Simulation summary

* TiAs$_2$O$_6$ClF in P3: SevenNet-l3i5+D3(BJ) (machine-learned potential) (remark: doubtful: the cell and its end members may not have kept one structure) ΔE$_{mix}$ vs. P$\bar{3}$ TiAs$_2$O$_6$F$_2$ and P$\bar{3}$ TiAs$_2$O$_6$Cl$_2$ -0.195 meV atom⁻¹